Computed values

B20-type MnGe, (0 0 1) face, 7.1 Å film by PBEsol => work function Φ 4.3 eV
Ag2IBr (P4/nmm), (100) surface, 4.3 Å film by HSE06@PBE => calculated smallest direct gap 3.084 eV
IrPtSi2 (P21/m) by PBEsol => electronic DOS in a window of about ±0.4 eV centered on the Fermi energy 0.159 states/eV per atom
9R Li (R-3m), neutral monovacancy (site 1 of 2), 48-atom cell, from the pure elements by MACE-MPA-0 (machine-learned potential) => E_f 0.6 eV